Computed values

Within PBE+D3(BJ), Cs₄Hg₂TeS₃ (Pm) (remark: doubtful: it includes the strain energy of another functional's geometry) is found to have a Cs₂HgS₂–Cs₂HgTe₂ mixing energy (Pbam endmembers as reference) of 9.310 meV per atom.